Q: What does DFT (PBE) give for Nb2CS2 in P-3m1?
A: The ΔH_f is -0.91 eV/atom.

Q: What does DFT (PBE) give for Sn4NaCs3 in C2/c, no. 15?
A: The ΔH_f is -0.28 eV/atom.

Task: estimate the r2SCAN meta-GGA result for Mn2Co2OS3 in C2, no. 5.
Answer: ΔH_f -0.97 eV/atom

Q: What does r2SCAN meta-GGA give for RuScP in P-62m, no. 189?
A: The ΔH_f is -1.29 eV/atom.

Task: estimate the HSEsol result for cesium hexafluorohafnate in P-62m, no. 189.
Answer: ΔH_f -3.49 eV/atom

Task: estimate the r2SCAN meta-GGA result for Ca3BaSi2O8 in P-3m1, no. 164.
Answer: ΔH_f -3.24 eV/atom

Q: What does r2SCAN meta-GGA give for Ti4Li3O9 in Cm, no. 8?
A: The ΔH_f is -3.01 eV/atom.

Q: What does DFT (PBE) give for BeP2O6 in I4122?
A: The ΔH_f is -2.19 eV/atom.

Q: What does DFT (PBE) give for Be2NiB in Fm-3m, no. 225?
A: The ΔH_f is 0.05 eV/atom.

Q: What does r2SCAN meta-GGA give for Ru2Gd5O12 in C2/m, no. 12?
A: The ΔH_f is -2.93 eV/atom.

Q: What does r²SCAN+U give for Fe2CaGeO6 in C2, no. 5?
A: The ΔH_f is -2.15 eV/atom.

Q: What does DFT (PBE) give for PdBaSi in P2_13, no. 198?
A: The ΔH_f is -0.74 eV/atom.

Q: What does r2SCAN meta-GGA give for Al5NiSc3 in Imma, no. 74?
A: The ΔH_f is -0.59 eV/atom.

Task: estimate the r²SCAN+U result for WMnNaBr6 in P312, no. 149.
Answer: ΔH_f -1.02 eV/atom

Q: What does r²SCAN+U give for FeBaSiO4 in P2_1, no. 4?
A: The ΔH_f is -2.77 eV/atom.

Q: What does r2SCAN meta-GGA give for wurtzite-derived cadmium germanium nitride?
A: The ΔH_f is -0.09 eV/atom.